formula & space group & functional & r2SCAN valence-band split-off energy [eV] & r2SCAN spin splitting at the valence band maximum [meV] & r²SCAN linear spin-splitting constant α$_{VBM}$ [eV Å] & Rashba-like share of the spin pattern at the top of the valence band (r2SCAN meta-GGA) [%] & CBM spin splitting (r2SCAN) [meV] \\
\hline
calcium magnesium sulfide (CaMgS$_2$) & R-3m & r2SCAN with spin-orbit coupling & 0.090 & 0.000 & 0.00 & 0.00 & 0.000 \\
rock-salt magnesium selenide & Fm-3m & r2SCAN with spin-orbit coupling & 0.415 & 0.000 & 0.00 & 0.00 & 0.000 \\